Computed values

formula & symmetry & theory & remark & enthalpy of mixing ΔH_mix from the I-42d end members CdSiAs2 and CdSnAs2 [meV per atom] \\
\hline
Cd2SnSiAs4 & I-4 & HSE06 & doubtful: it includes the strain energy of another functional's geometry & 3.054 \\